Computed values

r2SCAN+rVV10 run on Cs2Sn2Se2S3 [P-43m] finished: magnetic moment per atom = 0.00 Bohr magnetons per atom
r2SCAN+rVV10 run on FeAl₂Cl₈ [C2/m, monoclinic] finished: magnetic moment per atom = 0.00 Bohr magnetons per atom